| Compound | Space group | Theory | Result |
|---|---|---|---|
| MgAu$_2$Al | P4/mmm, #123 | r²SCAN | main component V$_{zz}$ of the EFG tensor at Mg 0.04 ×10²¹ V/m²; main component V$_{zz}$ of the EFG tensor at Al -0.05 ×10²¹ V/m²; (V$_{xx}$ − V$_{yy}$)/V$_{zz}$ at the Al site 0.00; magnitude of e²qQ/h at the Al site 0.177 MHz; highest nuclear quadrupole resonance frequency of aluminum 0.053 MHz |
| Ca$_2$CoRu$_3$Ge$_4$ | P$\bar{4}$m2, #115 | r²SCAN | main component V$_{zz}$ of the EFG tensor at Ca -2.98 ×10²¹ V/m²; (V$_{xx}$ − V$_{yy}$)/V$_{zz}$ at the Ca site 0.10; magnitude of e²qQ/h at the Ca site 2.94 MHz; highest nuclear quadrupole resonance frequency of calcium 0.630 MHz; main component V$_{zz}$ of the EFG tensor at Co -1.26 ×10²¹ V/m²; (V$_{xx}$ − V$_{yy}$)/V$_{zz}$ at the Co site 0.21 |
| Sr$_2$Ga$_5$Sn | Cmcm, #63 | r²SCAN | main component V$_{zz}$ of the EFG tensor at Sn -12.1 ×10²¹ V/m²; (V$_{xx}$ − V$_{yy}$)/V$_{zz}$ at the Sn site 0.28 |
| Ca$_3$Pd$_2$Al$_3$ | Pnma, #62 | r²SCAN | main component V$_{zz}$ of the EFG tensor at Pd -4.77 ×10²¹ V/m²; (V$_{xx}$ − V$_{yy}$)/V$_{zz}$ at the Pd site 0.30; magnitude of e²qQ/h at the Pd site 76.1 MHz; highest nuclear quadrupole resonance frequency of palladium 22.4 MHz |